{"compound": "CaPbCl₄", "space_group": "P4/mmm, #123", "method": "DFT-LDA", "computed lowest direct bandgap [eV]": 3.737}